Computed values

Formula	Symmetry	System	Method	Vibrational energy ħω of Br in the fixed host (lowest of three modes) [meV]	Vibrational energy ħω of Br in the fixed host (middle of three modes) [meV]	Vibrational energy ħω of Br in the fixed host (highest of three modes) [meV]
ruthenium monosilicide	Pm-3m	interstitial Br atom (Br_{i}), competing low-energy geometry, Br_Si plus the kicked-out Si in an off-lattice position, Br coordination: 8 Ru + 7 Si, d(Br–nearest ideal Si site) = 0.13 Å	DFT (r2SCAN)	20	21	23